Computed values

[PBEsol] AlBSb2, sheet: lowest optical phonon frequency at Γ (imaginary shown as negative) = -110.1 cm⁻¹
[SevenNet-l3i5 (machine-learned potential)] ScAlSi2O7 [C2]: lowest optical phonon frequency at Γ (imaginary shown as negative) = 105.5 cm⁻¹
[PBE] YGaN2 [P3m1]: lowest optical phonon frequency at Γ (imaginary shown as negative) = 118.2 cm⁻¹
[PET-MAD-S 1.6 (machine-learned potential)] SrCaAsBr [P4/mmm]: lowest optical phonon frequency at Γ (imaginary shown as negative) = 76.74 cm⁻¹
[PET-OMAD-S (machine-learned potential)] Pb5As3H [P63/mcm]: lowest optical phonon frequency at Γ (imaginary shown as negative) = -197.1 cm⁻¹
[PBE] ScIn2GaO6 [R3]: lowest optical phonon frequency at Γ (imaginary shown as negative) = 132.4 cm⁻¹
[MACE-MPA-0+D3(BJ) (machine-learned potential)] InGaSe2 [P-6m2]: lowest optical phonon frequency at Γ (imaginary shown as negative) = 20.15 cm⁻¹
[PBEsol] InAlO3 [P63/mmc], at 3 GPa: lowest optical phonon frequency at Γ (imaginary shown as negative) = 91.98 cm⁻¹, mean clamped-ion dielectric constant = 3.917, static refractive index n(0) averaged over directions = 1.979, birefringence Δn (n_e − n_o) = -0.053
[PBEsol] Si5C3 [P-43m], on the lattice of Ge5C3: lowest optical phonon frequency at Γ (imaginary shown as negative) = 246.4 cm⁻¹
[Tersoff (force field)] SiGe [P3m1], at 1 GPa: lowest optical phonon frequency at Γ (imaginary shown as negative) = 104.1 cm⁻¹
[r2SCAN] In2PSb [P-4m2]: lowest optical phonon frequency at Γ (imaginary shown as negative) = 36.78 cm⁻¹
[PBEsol] CdHgTe2 [P3m1], at 2 GPa: lowest optical phonon frequency at Γ (imaginary shown as negative) = 17.86 cm⁻¹
[MACE-MPA-0 (machine-learned potential)] Pb3HfZrSnO9 [P3m1]: lowest optical phonon frequency at Γ (imaginary shown as negative) = 24.52 cm⁻¹
[PBEsol] Pt2ZnAg [P4/mmm], -2% biaxial strain in the (001) plane: lowest optical phonon frequency at Γ (imaginary shown as negative) = 101.2 cm⁻¹
[PET-MAD-S 1.6 (machine-learned potential)] In2PAs [C2]: lowest optical phonon frequency at Γ (imaginary shown as negative) = 54.43 cm⁻¹
[GFN1-xTB (tight binding)] Al3InP4 [P-43m]: lowest optical phonon frequency at Γ (imaginary shown as negative) = 78.93 cm⁻¹
[rigid-ion Morse (force field)] Ca2TiSnO6 [P4/mmm]: lowest optical phonon frequency at Γ (imaginary shown as negative) = 72.54 cm⁻¹
[PBE] SrNi2As2 [I4/mmm], +3% biaxial strain in the (001) plane, other dimensions held: lowest optical phonon frequency at Γ (imaginary shown as negative) = -48.65 cm⁻¹
[LDA] rock-salt zinc monoxide, -0.5% biaxial strain in the (001) plane: lowest optical phonon frequency at Γ (imaginary shown as negative) = 221.5 cm⁻¹
[PET-MAD-S 1.6 (machine-learned potential)] Ga4As3F3 [C2]: lowest optical phonon frequency at Γ (imaginary shown as negative) = 68.49 cm⁻¹
[CHGNet 0.3.0 (machine-learned potential)] hafnium disilicide (HfSi2) [Fddd]: lowest optical phonon frequency at Γ (imaginary shown as negative) = 41.52 cm⁻¹
[PBE] Pb2GeSi5 [Cm]: lowest optical phonon frequency at Γ (imaginary shown as negative) = 20.05 cm⁻¹
[PET-OMAD-S (machine-learned potential)] Ge3Sn3N8 [P-6]: lowest optical phonon frequency at Γ (imaginary shown as negative) = -111.6 cm⁻¹
[PBE] RuAl2 [I4/mmm], -0.5% biaxial strain in the (001) plane: lowest optical phonon frequency at Γ (imaginary shown as negative) = 246.4 cm⁻¹